Q: What does transition-state theory on rev-vdW-DF2//r2SCAN+rVV10 give for the reaction HfCp(OMe)3 → Hf(OMe)3* + C5H5* (HfCp(OMe)3 = (cyclopentadienyl)trimethoxohafnium) on bare Mo(110) (1.12 nm² cell, gas at 10 Pa) (remark: this method missed its lab check on sticking probabilities; crowded by its periodic images; from a constrained structure, not a true saddle; the product can fall back, so it assumes a further step that takes 1 s; with estimated vibrations)?
A: The log10 of the net rate per site in s⁻¹ at 150 °C, ignoring competing reactions is 3.0, the log10 of the net rate per site in s⁻¹ at 250 °C, ignoring competing reactions is 3.9, the log10 of the net rate per site in s⁻¹ at 350 °C, ignoring competing reactions is 3.5 and the log10 of the net rate per site in s⁻¹ at 450 °C, ignoring competing reactions is 3.0.

Task: estimate the transition-state theory on r2SCAN+rVV10 result for the reaction [C4H9S]* + HfCl4 → Cl* + [C4H9S]HfCl3 at a full inhibitor layer of butanethiol (bound by BuSH + OH* → C4H9S* + H2O; 5.7 per nm²) on wurtzite CoO(0001) with 5.7 bridging OH per nm² (a model of native cobalt oxide) (lateral cell area 1.40 nm², under 10 Pa of gas) (remark: not checked against measurements; from a constrained structure, not a true saddle; the final products' energy is unknown; with estimated vibrations).
Answer: log10 of the net rate per site in s⁻¹ at 150 °C, ignoring competing reactions -31.9, log10 of the net rate per site in s⁻¹ at 250 °C, ignoring competing reactions -26.0 and log10 of the net rate per site in s⁻¹ at 350 °C, ignoring competing reactions -22.0

Q: What does transition-state theory on r2SCAN+rVV10 give for the reaction [C4H12NSi]* + Mo(CO)6 → [C4H12NSi]Mo(CO)5* + CO at a full inhibitor layer of bis(dimethylamino)dimethylsilane (bound by SiMe2(NMe2)2 + H* → SiC4H12N* + C2H7N; 1.8 per nm²) on amorphous Al2O3 surface bearing 7.2 OH groups per nm² (lateral cell area 1.11 nm², under 10 Pa of gas) (remark: not checked against measurements; an unconfirmed saddle; one patch of a glass that a learned potential made; the slab has a lower form; with estimated vibrations)?
A: The log10 of the net rate per site in s⁻¹ at 150 °C, ignoring competing reactions is -17.8, the log10 of the net rate per site in s⁻¹ at 250 °C, ignoring competing reactions is -14.6 and the log10 of the net rate per site in s⁻¹ at 350 °C, ignoring competing reactions is -12.4.

Q: What does transition-state theory on r2SCAN+rVV10 give for the reaction [C5H8O2]H* + RuO4 → [C5H8O2]ORuO2(OH)* at a full inhibitor layer of pivalic acid (bound by tBuCOOH + OH* → C5H9O2* + H2O; 0.7 per nm²) on methylated amorphous SiO2 (a model of SiOCH), with 2.8 Si-CH3 and 1.4 OH per nm² (1.45 nm² cell, gas at 10 Pa) (remark: not checked against measurements; one patch of a glass that a learned potential made; the slab may have a lower form; with estimated vibrations)?
A: The log10 of the net rate per site in s⁻¹ at 150 °C, ignoring competing reactions is -7.0, the log10 of the net rate per site in s⁻¹ at 250 °C, ignoring competing reactions is -5.6 and the log10 of the net rate per site in s⁻¹ at 350 °C, ignoring competing reactions is -4.7.

Task: estimate the transition-state theory on optB88-vdW//r2SCAN+rVV10 result for the reaction Zr(NMe2)4 → C8H23N4Zr* + H* (by C-H scission, on the surface's metal atoms; Zr(NMe2)4 = tetrakis(dimethylamido)zirconium) at a full inhibitor layer of aniline (bound by aniline → C6H6N* + ½ H2; 4.5 per nm²) on clean TiN(100) (lateral cell area 1.78 nm², under 10 Pa of gas) (remark: not checked against measurements; a higher saddle may lie on the way; an unconfirmed saddle; assumes that the H is carried off; its electronic state is in doubt; with estimated vibrations).
Answer: log10 of the net rate per site in s⁻¹ at 150 °C, ignoring competing reactions -32.4, log10 of the net rate per site in s⁻¹ at 250 °C, ignoring competing reactions -27.7 and log10 of the net rate per site in s⁻¹ at 350 °C, ignoring competing reactions -24.5

Task: estimate the transition-state theory on r2SCAN+rVV10 result for the reaction [CH3O3S]* + MoCl5 → Cl* + [CH3O3S]MoCl4* at a full inhibitor layer of methanesulfonic acid (bound by MeSO3H → CH3SO3* + ½ H2; 6.1 per nm²) on clean W(110) (lateral cell area 1.48 nm², under 10 Pa of gas) (remark: not checked against measurements; each molecule is taken to wait as the bound ion; from a constrained structure, not a true saddle; the adsorbed precursor is ionized, so this holds only at about one per cell; the final products' energy is unknown; with estimated vibrations).
Answer: log10 of the net rate per site in s⁻¹ at 250 °C, ignoring competing reactions -31.0, log10 of the net rate per site in s⁻¹ at 400 °C, ignoring competing reactions -21.6 and log10 of the net rate per site in s⁻¹ at 550 °C, ignoring competing reactions -16.9

Task: estimate the transition-state theory on optB88-vdW//r2SCAN+rVV10 result for the reaction O-H* + HfCp(NMe2)3 → O-Hf(C5H5)(NMe2)2* + HNMe2 (HfCp(NMe2)3 = (cyclopentadienyl)tris(dimethylamido)hafnium) at a full inhibitor layer of isopropanol (bound by iPrOH + OH* → C3H7O* + H2O; 5.0 per nm²) on amorphous HfO2 with 6.7 OH per nm² (1.19 nm² cell, gas at 10 Pa) (remark: not checked against measurements; a surface atom is drawn up, over an unknown barrier; from a constrained structure, not a true saddle; one patch of a glass that a learned potential made; the final products' energy is unknown; with estimated vibrations).
Answer: log10 of the net rate per site in s⁻¹ at 150 °C, ignoring competing reactions -72.3, log10 of the net rate per site in s⁻¹ at 250 °C, ignoring competing reactions -59.8 and log10 of the net rate per site in s⁻¹ at 350 °C, ignoring competing reactions -51.4

Task: estimate the transition-state theory on HSE06-D3(BJ)//r2SCAN+rVV10 result for the reaction [C2H3O2]* + Mo(NtBu)2(NMe2)2 → NMe2* + [C2H3O2]Mo(NtBu)2(NMe2) (Mo(NtBu)2(NMe2)2 = bis(tert-butylimido)bis(dimethylamido)molybdenum) at a full inhibitor layer of acetic acid (bound by AcOH + NH2* → C2H3O2* + NH3; 4.3 per nm²), less one molecule per cell, on amorphous Si3N4 with 4.3 NH2 and 4.3 NH per nm² (1.16 nm² cell, gas at 10 Pa) (remark: not checked against measurements; an unconfirmed saddle; its edge-sharing tetrahedra may be unusually reactive; one patch of a glass that a learned potential made; the slab has a lower form; with estimated vibrations).
Answer: log10 of the net rate per site in s⁻¹ at 150 °C, ignoring competing reactions -25.1, log10 of the net rate per site in s⁻¹ at 250 °C, ignoring competing reactions -21.5 and log10 of the net rate per site in s⁻¹ at 350 °C, ignoring competing reactions -19.1

Task: estimate the transition-state theory on optB88-vdW//r2SCAN+rVV10 result for the reaction MoO2Cl2 → MoO2Cl* + Cl* at a full inhibitor layer of 3-hexyne (bound by hexyne → C6H9* + ½ H2; 3.2 per nm²) on clean Ru(0001) (lateral cell area 1.57 nm², under 10 Pa of gas) (remark: not checked against measurements; no saddle was found; the product can fall back, so it assumes a further step that takes 1 s; the products lie above the transition state; with estimated vibrations).
Answer: log10 of the net rate per site in s⁻¹ at 250 °C, ignoring competing reactions -16.1, log10 of the net rate per site in s⁻¹ at 400 °C, ignoring competing reactions -15.5 and log10 of the net rate per site in s⁻¹ at 550 °C, ignoring competing reactions -15.1

Q: What does transition-state theory on rev-vdW-DF2//r2SCAN+rVV10 give for the reaction Hf(NMe2)4 → C8H23HfN4* + H* (by C-H scission; Hf(NMe2)4 = tetrakis(dimethylamido)hafnium) at a full inhibitor layer of (dimethylamino)dimethyl(octyl)silane (bound by SiMe2(nOct)(NMe2) → SiC12H28N* + ½ H2; 1.3 per nm²) on clean Cu(111) (lateral cell area 1.48 nm², under 10 Pa of gas) (remark: not checked against measurements; an unconfirmed saddle; assumes that the H is carried off; the inhibitors move aside, over an unknown barrier; with estimated vibrations)?
A: The log10 of the net rate per site in s⁻¹ at 150 °C, ignoring competing reactions is -15.6, the log10 of the net rate per site in s⁻¹ at 250 °C, ignoring competing reactions is -13.6 and the log10 of the net rate per site in s⁻¹ at 350 °C, ignoring competing reactions is -12.2.